Computed values

## Pb<sub>3</sub>Hg<sub>3</sub>S<sub>4</sub>Te<sub>2</sub> in #156
SOGGA results
ΔE<sub>f</sub>: -0.16 eV/atom

## calcium platinum oxide (CaPtO<sub>3</sub>) in #194
hybrid DFT (HSE06) results
remark: doubtful: it includes the strain energy of another functional's geometry
ΔE<sub>f</sub>: -1.38 eV/atom

## AsOFCl<sub>2</sub> in #14
SevenNet-l3i5 (machine-learned potential) results
remark: doubtful: it includes the strain energy of another functional's geometry
ΔE<sub>f</sub>: -0.99 eV/atom

## InAl3BSb5 in R3m
PET-MAD-S 1.6 (machine-learned potential) results
ΔE<sub>f</sub>: -0.01 eV/atom

## rubidium osmium sulfide (Rb<sub>3</sub>OsS<sub>4</sub>) in #139
LAK results
remark: doubtful: it includes the strain energy of another functional's geometry
ΔE<sub>f</sub>: -0.78 eV/atom

## KrF<sub>2</sub> in #225
PET-MAD-S 1.6 (machine-learned potential) results
remark: doubtful: it includes the strain energy of another functional's geometry
ΔE<sub>f</sub>: 0.71 eV/atom
observed: KrF2 (solid): formation enthalpy 15.5 kJ/mol (298 K)

## MnCo5Ga2 in I4/mmm
DFT (r2SCAN) results
remark: doubtful: it includes the strain energy of another functional's geometry
ΔE<sub>f</sub>: -0.17 eV/atom

## Mo-Pt compound MoPt<sub>3</sub> in #59
DFT-PBEsol results
ΔE<sub>f</sub>: -0.31 eV/atom